Within AK13, silicon(IV) oxide (space group #182) (shear strain of +3.38% between the [11-20] and [1-100] directions) is found to have a n_avg (long-wavelength limit, mean over directions) of 1.422. Experiment gives unstrained SiO2 (phase not stated) a refractive index of 1.55 (average index).